formula & symmetry & system & theory & remark & result \\
\hline
ScGa4Al3N8 & Cm & neutral Al vacancy (site 1 of 3), 32-atom cell, from the pure elements & DFT-PBEsol & doubtful: the cell, or its vacuum, may be too small for this result & defect formation enthalpy ΔH$_f$ 8.29 eV \\
(0 1 0) Nb$_3$MoRu surface & Cmcm & d$_{slab}$ = 16.1 Å & DFT-HSE06 & - & DOS within ~0.2 eV of E$_F$ 0.596 states/eV per atom \\